{"compound": "(11-20) NbAlCN surface", "space_group": "P3m1, #156", "system": "6.4 Å film", "method": "r2SCAN+SOC", "computed direct band gap [eV]": 0.450}
{"compound": "Cd5Se2Te3", "space_group": "Imm2, #44", "method": "r2SCAN+D4", "computed direct band gap [eV]": 0.935}
{"compound": "CaOBr", "space_group": "C2/m, #12", "system": "nanosheet, 2 layers", "method": "r2SCAN+D3(BJ)", "computed direct band gap [eV]": 3.563}
{"compound": "Bi2Sb4S3Te6", "space_group": "Cm, #8", "method": "HSE06+D3", "computed direct band gap [eV]": 0.696}